{"formula": "the CsCl-type RuAl(110) / 12.7 N atoms per nm² / CsCl-type RuAl(110) junction", "case": "listed from the bottom up, close-packed rows parallel", "xc": "PBEsol + Landauer transport", "remark": "the same calculation in r2SCAN missed its lab check on sharp joins of pure metals; an idealized interface; its magnetic state is unsure; a lower structure may exist", "resistance–area product (RA) [fΩ m²]": 2.87, "mean electron reflection probability [%]": 79.7, "Landauer conductance divided by cross-sectional area [×10¹⁵ S/m²]": 0.2776}
{"formula": "Σ11 (7 7 10)/(1 1 14)[1-10] asymmetric tilt grain boundary in bcc W", "xc": "PBEsol + Landauer transport", "remark": "the same calculation in r2SCAN missed its lab check", "resistance–area product (RA) [fΩ m²]": 1.54, "electron reflection coefficient R (mean), (7 7 10) side incidence [%]": 58.5, "electron reflection coefficient R (mean), (1 1 14) side incidence [%]": 60.0, "Landauer conductance divided by cross-sectional area [×10¹⁵ S/m²]": 0.3849}
{"formula": "Σ9 (221) twin boundary in B20 CoSi", "xc": "r²SCAN + Landauer transport", "remark": "this method missed its lab check on pure metals' clean boundaries; sensitive to the cell, as the crystal has few channels; may not be converged", "resistance–area product (RA) [fΩ m²]": 43.7, "mean electron reflection probability [%]": 74.5, "Landauer conductance divided by cross-sectional area [×10¹⁵ S/m²]": 0.01705}